Calculated properties

Compound	Symmetry	System	Functional	Remark	top zone-centre optical mode [cm^-1]
CaBi2O6	P-31m, No. 162	(0001)-plane biaxial strain: -0.5%	r²SCAN	without LO-TO splitting	582
CoNi2Ga3	P4/mmm, No. 123	under 4 GPa	r²SCAN	without LO-TO splitting	249
AlB2PAs2	Imm2, No. 44	under uniaxial strain of +3.6% in the [010] direction	PET-OMat-S (machine-learned potential)	without LO-TO splitting	641
Pt3Pd3Ag3AlIn2	Cmm2, No. 35	-	r²SCAN	without LO-TO splitting	282
Sr2In2O5	P4/mmm, No. 123	-	HSE	without LO-TO splitting	735
Cd3Hg3Se5Te	P3m1	-1.5% biaxial strain in the (10-10) plane, other dimensions held	r²SCAN	without LO-TO splitting	195
BaSiF6	R-3m, No. 166	uniaxial [0001] strain of +3%, laterally clamped	GGA-PBEsol	without LO-TO splitting	690
Zn3SSe2	I-4m2, No. 119	-	Stillinger-Weber (force field)	without LO-TO splitting	436